Formula & Symmetry & Method & Lowest optical phonon frequency at Γ (imaginary shown as negative) [cm^-1] \\
\hline
CdPbSSe & R3m, rhombohedral & PET-OMat-S (machine-learned potential) & 25.62 \\